r2SCAN+rVV10 run on (N, F) co-doped SrTiO₃ perovskite (1 N and 1 F on O sites per 4 f.u.), lowest arrangement found, stress-free, space group Pm (remark: not checked against measurements; functionals give different space groups) finished: VBM N fraction = 0.44, VBM O fraction = 0.44, VBM Ti fraction = 0.07, VBM Sr fraction = 0.05, Ti contribution to the conduction band minimum = 0.91, O contribution to the conduction band minimum = 0.06
r2SCAN+rVV10 run on anatase cell of 8 TiO₂ units in which antimony replaces 2 of the titanium atoms and nitrogen replaces 2 of the oxygen atoms, lowest arrangement found, stress-free, space group Pmm2 (remark: not checked against measurements) finished: VBM N fraction = 0.60, VBM O fraction = 0.32, Ti contribution to the conduction band minimum = 0.98
r2SCAN+rVV10 run on anatase cell of 8 TiO₂ units in which phosphorus replaces 2 of the titanium atoms and nitrogen replaces 2 of the oxygen atoms, lowest arrangement found, stress-free, space group P21 (remark: not checked against measurements) finished: VBM N fraction = 0.63, VBM O fraction = 0.33, Ti contribution to the conduction band minimum = 0.97
r2SCAN+rVV10 run on anatase polymorph of TiO₂ with substitution of 2 Ti by V and 2 O by N in every 8 formula units, lowest arrangement found, stress-free, space group P21 (remark: not checked against measurements) finished: VBM N fraction = 0.41, VBM O fraction = 0.35, VBM V fraction = 0.18, VBM Ti fraction = 0.06, Ti contribution to the conduction band minimum = 0.72, V contribution to the conduction band minimum = 0.19
r2SCAN+rVV10 run on perovskite-phase SrTiO₃ with La occupying 1 of the Sr sites and N occupying 1 of the O sites in 4 formula units, lowest arrangement found, stress-free, space group P1 (remark: not checked against measurements) finished: VBM N fraction = 0.45, VBM O fraction = 0.44, VBM Ti fraction = 0.05, Ti contribution to the conduction band minimum = 0.92, O contribution to the conduction band minimum = 0.05